| compound | case | functional | remark | result |
|---|---|---|---|---|
| Ti_2 adsorbed on the (2×1) O/Mo(110) surface with 0.50 ML O in triply coordinated sites | lowest form found, including any reaction with the surface | r²SCAN+rVV10 | it reacts with the surface, and a lower structure may well be missing | shortest Ti-Ti distance within the cluster 2.86 Å; shortest distance to a surface O atom 1.83 Å; net Bader charge on the cluster 3.21 e; net Hirshfeld spin moment on the cluster 0.3 μB; adhesion energy against the free cluster frozen in this shape (positive if bound) 10.55 eV |
| a 6-atom Ti cluster on monolayer MoSe2 | lowest flat-lying form | r²SCAN+rVV10 | - | shortest Ti-Ti distance within the cluster 2.99 Å; shortest distance to a surface Se atom 2.38 Å; net Bader charge on the cluster 5.02 e; net Hirshfeld spin moment on the cluster 4.7 μB; adhesion energy against the free cluster frozen in this shape (positive if bound) 9.60 eV |